First-principles data

- ordered MoVS2.5Se1.5 (P1, no. 1): PBEsol+DMFT largest persistent d-electron local moment in the paramagnet 0.319 μB, largest instantaneous d-electron local moment 1.810 μB
- B2 ruthenium aluminide (Pm-3m, no. 221): PBEsol+DMFT largest persistent d-electron local moment in the paramagnet 0.138 μB, largest instantaneous d-electron local moment 1.409 μB
- Ni6Sn4InBi (Amm2): PBEsol+DMFT largest persistent d-electron local moment in the paramagnet 0.057 μB, largest instantaneous d-electron local moment 0.969 μB, mass enhancement factor 1.224
- Mo2VSe2Te4 (P3m1): PBEsol+DMFT largest persistent d-electron local moment in the paramagnet 0.720 μB, largest instantaneous d-electron local moment 1.913 μB
- Hf2Ti2Cr3N7 (R3m, no. 160), As substitutional on N (As_N) (site 6 of 7), x_As = 4.76%: PBEsol+DMFT largest persistent d-electron local moment in the paramagnet 2.194 μB, largest instantaneous d-electron local moment 2.617 μB
- HfWTi2O8 (Cmmm): PBEsol+DMFT largest persistent d-electron local moment in the paramagnet 0.100 μB, largest instantaneous d-electron local moment 1.148 μB
- Li2CuRhO4 (P2/m): PBEsol+DMFT largest persistent d-electron local moment in the paramagnet 0.606 μB, largest instantaneous d-electron local moment 1.367 μB
- Ti4In, (010) surface slab, ~8 Å slab cut parallel to {001} of the tetragonal parent structure, with Tl occupying the outermost In sites: PBEsol+DMFT largest persistent d-electron local moment in the paramagnet 0.603 μB, largest instantaneous d-electron local moment 1.799 μB, mass enhancement factor 1.357
- Ti3AlB4 (Pmmm, no. 47), neutral antisite B on the Al sublattice (B_Al), simulation box of 32 atoms: PBEsol+DMFT largest persistent d-electron local moment in the paramagnet 0.107 μB, largest instantaneous d-electron local moment 1.582 μB
- TaIrNiZn (I-4m2, no. 119), Fe substitutional on Ir (Fe_Ir), substitution level 1/8: PBEsol+DMFT largest persistent d-electron local moment in the paramagnet 0.205 μB, largest instantaneous d-electron local moment 1.735 μB
- ordered V2Ge0.5Si0.5N(11-20) (P-6m2, no. 187), slab thickness = 4.4 Å: PBEsol+DMFT largest persistent d-electron local moment in the paramagnet 0.412 μB, largest instantaneous d-electron local moment 1.859 μB, mass enhancement factor 1.371
- Rb3NbSe3Te (R3m, no. 160): PBEsol+DMFT largest persistent d-electron local moment in the paramagnet 0.000 μB, largest instantaneous d-electron local moment 1.665 μB
- Ti4CrC2N3 (R3m, no. 160): PBEsol+DMFT largest persistent d-electron local moment in the paramagnet 2.252 μB, largest instantaneous d-electron local moment 2.663 μB
- V2CO (Cmcm, no. 63): PBEsol+DMFT largest persistent d-electron local moment in the paramagnet 0.198 μB, largest instantaneous d-electron local moment 1.759 μB, mass enhancement factor 1.329
- Ti2CrIr (Fm-3m, no. 225), vanadium substitutional on Cr, x_V = 12.5%: PBEsol+DMFT largest persistent d-electron local moment in the paramagnet 1.873 μB, largest instantaneous d-electron local moment 2.514 μB
- FeB (Cmcm), Sb substituting for Fe, 1 in 12: PBEsol+DMFT largest persistent d-electron local moment in the paramagnet 1.043 μB, largest instantaneous d-electron local moment 1.961 μB
- Na2Li2RuO4 (C2/m), Hg substituting for Li, 1 in 6: PBEsol+DMFT (remark: not the ground state) largest persistent d-electron local moment in the paramagnet 1.920 μB, largest instantaneous d-electron local moment 2.279 μB
- FeCo2Ni2 (R-3m), (10-11) surface, 8.5 Å film: PBEsol+DMFT largest persistent d-electron local moment in the paramagnet 2.583 μB, largest instantaneous d-electron local moment 2.792 μB
- L21 TiCo2Al, Ta substitutional on Co (Ta_Co), x_Ta = 25%: PBEsol+DMFT largest persistent d-electron local moment in the paramagnet 0.299 μB, largest instantaneous d-electron local moment 1.610 μB
- FeCo6Ga5(010) (Cmmm, no. 65), slab thickness = 6.0 Å: PBEsol+DMFT largest persistent d-electron local moment in the paramagnet 2.335 μB, largest instantaneous d-electron local moment 2.617 μB
- Ti3SiO (Cmcm, no. 63), F substitutional on O (F_O), substitution level 1/6: PBEsol+DMFT largest persistent d-electron local moment in the paramagnet 0.142 μB, largest instantaneous d-electron local moment 1.629 μB
- CoVO4(001) (C2/m, no. 12), slab thickness = 5.9 Å: PBEsol+DMFT largest persistent d-electron local moment in the paramagnet 3.639 μB, largest instantaneous d-electron local moment 3.684 μB
- MnCo2InN (P2/m), Sn substituting for In, 1 in 6: PBEsol+DMFT (remark: not the ground state) largest persistent d-electron local moment in the paramagnet 2.970 μB, largest instantaneous d-electron local moment 3.251 μB
- CaCuF5 (C2/c, no. 15): PBEsol+DMFT (remark: not the ground state) largest persistent d-electron local moment in the paramagnet 1.801 μB, largest instantaneous d-electron local moment 1.848 μB
- monoclinic aluminum niobate (C2/m, no. 12), Mn substitutional on Al (Mn_Al), substitution level 1/6: PBEsol+DMFT largest persistent d-electron local moment in the paramagnet 3.863 μB, largest instantaneous d-electron local moment 3.947 μB
- ZnTiSiO5 (Cc, no. 9), In substitutional on Zn (In_Zn), substitution level 1/4: PBEsol+DMFT largest persistent d-electron local moment in the paramagnet 0.979 μB, largest instantaneous d-electron local moment 1.379 μB
- MnIr2Al3 (P4/mmm, no. 123): PBEsol+DMFT largest persistent d-electron local moment in the paramagnet 2.416 μB, largest instantaneous d-electron local moment 2.861 μB
- trivanadium tetrasulfide (P63/m, no. 176), Cl substitutional on S (Cl_S) (4-fold site), x_Cl = 12.5%: PBEsol+DMFT largest persistent d-electron local moment in the paramagnet 0.410 μB, largest instantaneous d-electron local moment 1.871 μB
- Fe7Co(110) (Fmmm, no. 69), slab thickness = 4.0 Å: PBEsol+DMFT largest persistent d-electron local moment in the paramagnet 2.230 μB, largest instantaneous d-electron local moment 2.590 μB
- Ti6MoCo5(001) (Immm, no. 71), slab thickness = 12.6 Å: PBEsol+DMFT largest persistent d-electron local moment in the paramagnet 0.263 μB, largest instantaneous d-electron local moment 1.695 μB, mass enhancement factor 1.338
- Cs3MnI5 (I4/mcm, no. 140): PBEsol+DMFT largest persistent d-electron local moment in the paramagnet 4.846 μB, largest instantaneous d-electron local moment 4.861 μB
- NbSn3S8 (P2/m, no. 10): PBEsol+DMFT largest persistent d-electron local moment in the paramagnet 0.234 μB, largest instantaneous d-electron local moment 1.659 μB, mass enhancement factor 1.164